CoAsS (Pca21) | optB88-vdW+U | calculated energy gap: 0.93 eV; vs experiment: band gap = 0.6 eV (cobaltite, 298 K)
cubic Ti<sub>2</sub>C | DFT-PBEsol | formation enthalpy: -0.73 eV atom⁻¹
hexagonal Se2 Ta1 Te2 W1 (P-6m2) | rVV10 | DOS near E<sub>F</sub> (about ±0.2 eV): 0.748 states/eV per atom | Hill-averaged shear modulus G<sub>H</sub>: 15.75 GPa | VRH Young's modulus: 41.64 GPa | elastic stiffness c11: 73.67 GPa | elastic stiffness c12: 42.80 GPa | elastic stiffness c13: 19.69 GPa
AgZn2InO4 (I-42m) | hybrid DFT (HSE06) | calculated energy gap: 1.20 eV
hexagonal lanthanum yttrium scandium oxide La<sub>2</sub>YScO<sub>6</sub> (P-6m2) | r²SCAN+D3(BJ) | harmonic average of the effective mass of holes over crystal directions: 1.585 mₑ | frequency of the highest optical mode at Γ in the computed cell: 652.3 cm^-1 | enthalpy of mixing ΔH<sub>mix</sub> from the P-6m2 end members LaYO<sub>3</sub> and LaScO<sub>3</sub>: 17.13 meV atom⁻¹
ScGaAlN3 (I4mm), at 10 GPa | DFT (r2SCAN) (remark: without LO-TO splitting) | maximum zone-center phonon frequency (no LO-TO splitting): 773 cm^-1
monoclinic Ac1 K2 S4 Sb1 (P2/m) | DSH | calculated energy gap: 2.49 eV
In2NP (R3m) | DFT (r2SCAN) | DOS near E<sub>F</sub> (about ±0.2 eV): 0.074 states/eV per atom